DFT results

Crystal & Symmetry & Theory & Result \\
\hline
MnSb2F12 & P-1 & r²SCAN+U+rVV10 & EFG Vzz (Mn) -1.08 ×10²¹ V/m²; EFG asymmetry parameter η at the Mn site 0.38; abs(CQ) for Mn 8.60 MHz; highest nuclear quadrupole resonance frequency of manganese 2.51 MHz; EFG Vzz (Sb) 4.77 ×10²¹ V/m²; EFG asymmetry parameter η at the Sb site 0.22 \\
NaAcH2F6 & No. 15 & DFT (r2SCAN) & EFG Vzz (H) 1.00 ×10²¹ V/m²; EFG asymmetry parameter η at the H site 0.09; abs(CQ) for H 0.069 MHz; highest nuclear quadrupole resonance frequency of hydrogen 0.054 MHz \\